Simulation summary

We ran DFT-r2SCAN on Ru$_{5}$TiSi$_{4}$ [P4/mmm] and found that its volumetric mass density is 8.659 g/cm3, its average distance from each atom to its closest neighbor is 2.537 Å, its unit-cell parameter a is 2.948 Å, its c lattice constant is 14.69 Å and its ⟨d$_{NN}$⟩ (Ti site, 14-fold coordination) is 2.762 Å. We ran DFT-r2SCAN on strontium peroxide (SrO$_{2}$) [Pa$\bar{3}$] and found that its volumetric mass density is 4.169 g/cm3, its average distance from each atom to its closest neighbor is 1.837 Å, its unit-cell parameter a is 5.755 Å and its ⟨d$_{NN}$⟩ (Sr site, 6-fold coordination) is 2.521 Å. As measured, SrO2 (tetragonal, I4/mmm) has a density of 4.7 g/cm³. When chalcopyrite InAuS$_{2}$ is calculated with DFT-r2SCAN, the volumetric mass density is 6.458 g/cm3, the average distance from each atom to its closest neighbor is 2.498 Å, the unit-cell parameter a is 5.802 Å, the c lattice constant is 11.49 Å and the ⟨d$_{NN}$⟩ (Au site, 4-fold coordination) is 2.515 Å. We ran DFT-PBEsol on Ca2Mg4TeS5 [C2/m] and found that its volumetric mass density is 3.159 g/cm3, its average distance from each atom to its closest neighbor is 2.659 Å, its unit-cell parameter a is 20.01 Å, its lattice parameter b is 3.864 Å, its c lattice constant is 6.713 Å and its β (conventional cell) is 109.6 deg. We ran DFT-r2SCAN on PbCo$_{2}$La$_{2}$Si [P4mm] and found that its volumetric mass density is 7.561 g/cm3, its average distance from each atom to its closest neighbor is 2.699 Å, its unit-cell parameter a is 4.487 Å, its c lattice constant is 6.881 Å and its ⟨d$_{NN}$⟩ (Pb site, 4-fold coordination) is 2.739 Å. When GaZnZr [F$\bar{4}$3m] is calculated with DFT-PBEsol, the volumetric mass density is 6.857 g/cm3, the average distance from each atom to its closest neighbor is 2.611 Å, the unit-cell parameter a is 6.030 Å and the ⟨d$_{NN}$⟩ (Zn site, 8-fold coordination) is 2.611 Å. We ran DFT-PBEsol on In$_{3}$AsSeS [C2] and found that its volumetric mass density is 6.451 g/cm3, its average distance from each atom to its closest neighbor is 2.798 Å, its mean bond length at the S site for 6-fold coordination is 2.815 Å and its mean bond length at the Se site for 6-fold coordination is 2.881 Å. When mercuric telluride (HgTe) [Pnma] is calculated with r2SCAN+D3(BJ), the volumetric mass density is 8.178 g/cm3, the average distance from each atom to its closest neighbor is 2.754 Å, the unit-cell parameter a is 9.252 Å, the lattice parameter b is 4.505 Å, the c lattice constant is 6.395 Å and the mean bond length at the Te site for 3-fold coordination is 2.779 Å. In the lab, HgTe (F-43m) shows a density of 8.081 g/cm³ (single crystal, 290 K).